First-principles data

W (110), bare, reaction [C4H9S]* + Ta(NMe2)5 → NMe2* + [C4H9S]Ta(NMe2)4 (Ta(NMe2)5 = pentakis(dimethylamido)tantalum) at a full inhibitor layer of butanethiol (bound by BuSH → C4H9S* + ½ H2; 6.1 per nm²), 1.48 nm² supercell, gas pressure 10 Pa by transition-state theory on r²SCAN+rVV10 (remark: not checked against measurements; a surface atom is drawn up, over an unknown barrier; an inhibitor lifts off the surface, over an unknown barrier; from a constrained structure, not a true saddle; the final products' energy is unknown; with estimated vibrations) => log10 of the site-normalised net rate (s⁻¹) at 150 °C, parallel reactions not considered -119.4, log10 of the site-normalised net rate (s⁻¹) at 250 °C, parallel reactions not considered -97.7, log10 of the site-normalised net rate (s⁻¹) at 350 °C, parallel reactions not considered -83.0
non-crystalline HfO2 with 6.7 surface OH groups per square nanometer, reaction O-H* + ZrCp(NMe2)3 → O-Zr(C5H5)(NMe2)2* + HNMe2 (ZrCp(NMe2)3 = (cyclopentadienyl)tris(dimethylamido)zirconium) at a full inhibitor layer of aniline (bound by aniline + OH* → C6H6N* + H2O; 4.2 per nm²), 1.19 nm² supercell, gas pressure 10 Pa by transition-state theory on optB88-vdW//r²SCAN+rVV10 (remark: not checked against measurements; a surface atom is drawn up, over an unknown barrier; from a constrained structure, not a true saddle; one patch of a glass that a learned potential made; with estimated vibrations) => log10 of the site-normalised net rate (s⁻¹) at 150 °C, parallel reactions not considered -17.9, log10 of the site-normalised net rate (s⁻¹) at 250 °C, parallel reactions not considered -15.5, log10 of the site-normalised net rate (s⁻¹) at 350 °C, parallel reactions not considered -13.8
Mo (110), bare, reaction MoO2Br2 → MoO2Br* + Br* at a full inhibitor layer of butanethiol (bound by BuSH → C4H9S* + ½ H2; 5.9 per nm²), 1.54 nm² supercell, gas pressure 10 Pa by transition-state theory on rev-vdW-DF2//r²SCAN+rVV10 (remark: not checked against measurements; from a constrained structure, not a true saddle; the inhibitors move aside, over an unknown barrier; the top may be a constrained point on the way into the layer; with estimated vibrations) => log10 of the reactive sticking coefficient at 400 °C -17.1
dried amorphous SiO2, with strained, exposed Si and 1.4 free OH per nm², reaction HfCl4 → HfCl3* + Cl*, 1.45 nm² cell, gas at 10 Pa by transition-state theory on r²SCAN+rVV10 (remark: this method missed its lab check on sticking probabilities; one patch of a glass that a learned potential made; other bonds change too; the slab has a lower form; with estimated vibrations) => log10 of the site-normalised net rate (s⁻¹) at 150 °C, parallel reactions not considered -2.9, log10 of the site-normalised net rate (s⁻¹) at 250 °C, parallel reactions not considered 0.1, log10 of the site-normalised net rate (s⁻¹) at 350 °C, parallel reactions not considered 0.7, log10 of the site-normalised net rate (s⁻¹) at 450 °C, parallel reactions not considered 0.6
Cu (111), bare, reaction Ru(EtCp)2 → Ru(EtCp)* + EtCp* (Ru(EtCp)2 = bis(ethylcyclopentadienyl)ruthenium) at a full inhibitor layer of 1,3-diisopropylimidazol-2-ylidene (bound by IiPr → IiPr*; 1.3 per nm²), 1.48 nm² supercell, gas pressure 10 Pa by transition-state theory on rev-vdW-DF2//r²SCAN+rVV10 (remark: not checked against measurements; with estimated vibrations) => log10(k/s⁻¹) from the adsorbed state at 250 °C -14.9
bare TiN(100), RuO4 adsorbed on a full inhibitor layer of butanoic acid (bound by nPrCOOH → C4H7O2* + ½ H2; 5.6 per nm²), 1.78 nm² cell by optB88-vdW//r²SCAN+rVV10 (remark: not checked against measurements; the adsorbed precursor is ionized, so this holds only at about one per cell) => molecular ΔE_ads (negative for binding) -1.21 eV
Ru (0001), bare, Si(NCO)4 adsorbed on a full inhibitor layer of (dimethylamino)trimethylsilane (bound by SiMe3(NMe2) → SiC5H14N* + ½ H2; 1.9 per nm²), lateral cell area: 1.57 nm² by r²SCAN+rVV10 => nearest-neighbor distance from the molecule's C to inhibitor H 2.69 Å, Δz of the precursor's Si from the undisturbed layer's top heavy atom, positive above it 2.4 Å, Bader charge of the adsorbate -0.04 e